{"formula": "PdTiSi2", "sg": "Pmc21, no. 26", "case": "+1% (010) biaxial strain", "xc": "PET-MAD-S 1.6 (machine-learned potential)", "volume [Å³/atom]": 14.8}
{"formula": "ReVS2Te2", "sg": "Pm, no. 6", "case": "in the MoReS2Te2 lattice", "xc": "PBE+D3(BJ)", "calculated band gap [eV]": 0.00}